Mg3MnTe4 (No. 115)
functional: r2SCAN+rVV10
average on-site harmonic force constant for magnesium: 81 N/m
average on-site harmonic force constant for manganese: 88 N/m
average on-site harmonic force constant for tellurium: 96 N/m

Zr3AlC2 MAX phase (No. 194)
functional: r²SCAN
average on-site harmonic force constant for zirconium: 256 N/m
average on-site harmonic force constant for aluminum: 62 N/m
average on-site harmonic force constant for carbon: 211 N/m

Ag2CdSiS4 (No. 121)
functional: r²SCAN
average on-site harmonic force constant for silver: 46 N/m
average on-site harmonic force constant for cadmium: 84 N/m
average on-site harmonic force constant for silicon: 279 N/m
average on-site harmonic force constant for sulfur: 150 N/m

SrSn4 (No. 63)
functional: r²SCAN
average on-site harmonic force constant for strontium: 57 N/m
average on-site harmonic force constant for tin: 50 N/m

MgZn2S3 (Imm2)
functional: r²SCAN
average on-site harmonic force constant for magnesium: 119 N/m
average on-site harmonic force constant for zinc: 108 N/m
average on-site harmonic force constant for sulfur: 146 N/m

BiMn2O5 (Pbam)
functional: r2SCAN+U
average on-site harmonic force constant for bismuth: 165 N/m
average on-site harmonic force constant for manganese: 377 N/m
average on-site harmonic force constant for oxygen: 194 N/m

Bi4Ti3O12 (Pc)
functional: r²SCAN
average on-site harmonic force constant for bismuth: 175 N/m
average on-site harmonic force constant for titanium: 363 N/m
average on-site harmonic force constant for oxygen: 172 N/m

ordered Mg0.5Zn0.5S (No. 115)
functional: r²SCAN
average on-site harmonic force constant for magnesium: 120 N/m
average on-site harmonic force constant for zinc: 103 N/m
average on-site harmonic force constant for sulfur: 141 N/m

ZrSeS (P3m1)
functional: r2SCAN+rVV10
average on-site harmonic force constant for zirconium: 162 N/m
average on-site harmonic force constant for selenium: 118 N/m
average on-site harmonic force constant for sulfur: 123 N/m

TaO(AsO4) (P4/n)
functional: r²SCAN
average on-site harmonic force constant for tantalum: 550 N/m
average on-site harmonic force constant for arsenic: 787 N/m
average on-site harmonic force constant for oxygen: 291 N/m

Cd2SnSiAs4 (No. 82)
functional: r2SCAN+rVV10
average on-site harmonic force constant for cadmium: 90 N/m
average on-site harmonic force constant for tin: 168 N/m
average on-site harmonic force constant for silicon: 200 N/m
average on-site harmonic force constant for arsenic: 158 N/m

YbCu4Al8 (No. 139)
functional: r²SCAN
average on-site harmonic force constant for ytterbium: 114 N/m
average on-site harmonic force constant for copper: 100 N/m
average on-site harmonic force constant for aluminum: 119 N/m